First-principles data

* LaSc2Ni in P4/mmm, no. 123: HSE06 enthalpy of formation -0.19 eV per atom
* Ag2HfCl2Br4 in C2/m, no. 12: SevenNet-l3i5 (machine-learned potential) enthalpy of formation -1.11 eV per atom
* Mo2PtNi in P4/mmm, no. 123: rMS-RPBEl enthalpy of formation -0.16 eV per atom
* Cs2K2BeAs2 in R-3m, no. 166: r²SCAN enthalpy of formation -0.55 eV per atom
* ordered Sn0.25Ge0.75O2 in Immm, no. 71: optB88-vdW enthalpy of formation -1.83 eV per atom
* ordered Ta0.5Nb0.5Au4 in Cmmm, no. 65: HSE06 enthalpy of formation -0.06 eV per atom
* LiNbO3-type ZnGeO3 in R3c: RPA@r²SCAN enthalpy of formation -1.77 eV per atom
* MgPb2SnTe4 in P2/m, no. 10: TPSS (remark: doubtful: it includes the strain energy of another functional's geometry) enthalpy of formation -0.50 eV per atom
* SrAu2Al3 in P6/mmm: PET-OMAD-S (machine-learned potential) enthalpy of formation -0.54 eV per atom
* Nb2WB6 in R-3m: PET-OMAD-S (machine-learned potential) enthalpy of formation -0.57 eV per atom
* Ba2GaNbO6 in Fm-3m: PBEsol enthalpy of formation -2.78 eV per atom
* Al2NP in P3m1, no. 156: GAM enthalpy of formation 0.01 eV per atom
* CdGe4Te5 in I4/mmm, no. 139: PBEsol enthalpy of formation -0.13 eV per atom
* AsSeBr in P3m1: HSE06+D3(BJ) (remark: doubtful: it includes the strain energy of another functional's geometry) enthalpy of formation -0.33 eV per atom
* TlCu2Bi in Pmmn, no. 59: optB86b-vdW (remark: doubtful: it includes the strain energy of another functional's geometry) enthalpy of formation 0.16 eV per atom
* Ga5N4P in R3m, no. 160: PBEsol enthalpy of formation -0.38 eV per atom
* Ni3ZnAl2 in P4/mmm, no. 123: MACE-MPA-0 (machine-learned potential) enthalpy of formation -0.53 eV per atom
* ZrNi6Al in P4/mmm, no. 123: LDA (remark: doubtful: it includes the strain energy of another functional's geometry) enthalpy of formation -0.49 eV per atom
* CdIn4Sb4S in R3m, no. 160: TM enthalpy of formation -0.11 eV per atom
* Al2S2Se in I41md: r²SCAN+D4 enthalpy of formation -1.20 eV per atom
* MgLaZn in P-62m, no. 189: PBEsol enthalpy of formation -0.24 eV per atom
* La2LiZnSi2 in P-6m2, no. 187: r²SCAN enthalpy of formation -0.62 eV per atom
* Lu2Pt2Al in Immm, no. 71: SevenNet-l3i5 (machine-learned potential) enthalpy of formation -1.19 eV per atom
* Sr2Mn2SnGe in Imma, no. 74: HSE06 (remark: not the ground state; doubtful) enthalpy of formation -0.49 eV per atom